Computed values

## UCuAs<sub>2</sub> [P4/nmm, tetragonal]
DFT-HSE06 results
density of states within about 0.4 eV of the Fermi level: 0.338 states/eV per atom
spin polarisation near the Fermi level: 46.88 %
largest spin moment on one atom: 2.039 μB

## Ta<sub>5</sub>Nb [R-3m, rhombohedral]
HISS results
density of states within about 0.4 eV of the Fermi level: 0.773 states/eV per atom
shear modulus (Hill average): 69.86 GPa
Young's modulus (Hill average): 188.7 GPa
highest zone-centre vibration of the computed cell: 303.1 cm⁻¹
energy of mixing from Nb and Ta in the Fd-3m structure: -25.41 meV/atom
Poisson's ratio (Hill average): 0.351

## V<sub>3</sub>Cr<sub>2</sub>Al<sub>2</sub> [R-3m, rhombohedral], neutral Al antisite on the vanadium site (Al<sub>V</sub>) (next to 6 Al, 4 Cr and 4 V), 28-atom cell
DFT-r2SCAN results
remark: doubtful
density of states within about 0.4 eV of the Fermi level: 0.539 states/eV per atom
spin polarisation near the Fermi level: 8.66 %
net spin moment of the cell: 5.387 μB
largest spin moment on one atom: 2.433 μB

## ZrTa<sub>3</sub>Ga<sub>2</sub> [Fmm2, orthorhombic], Sn-for-Ta substitution (Sn<sub>Ta</sub>) (next to 4 Ga, 8 Ta and 3 Zr), 1 in 18
DFT-r2SCAN results
density of states within about 0.4 eV of the Fermi level: 0.460 states/eV per atom

## Nb<sub>2</sub>PtPd<sub>9</sub> [P4/mmm, tetragonal], In-for-Pd substitution (In<sub>Pd</sub>) (site 3 of 4), 1 in 18
MS2 results
density of states within about 0.4 eV of the Fermi level: 0.734 states/eV per atom

## Sc<sub>3</sub>GaO [P6<sub>3</sub>/mmc, hexagonal], In-for-Ga substitution (In<sub>Ga</sub>), 1 in 6
DFT (LDA) results
density of states within about 0.4 eV of the Fermi level: 0.814 states/eV per atom

## Ti<sub>6</sub>C<sub>5</sub>F [C2/m, monoclinic], neutral C vacancy (V<sub>C</sub>) (site 3 of 3), 36-atom cell
DFT-PBEsol results
density of states within about 0.4 eV of the Fermi level: 0.326 states/eV per atom

## Hf<sub>4</sub>ZrRh [P4/mmm, tetragonal]
DFT-HSE06 results
density of states within about 0.4 eV of the Fermi level: 0.777 states/eV per atom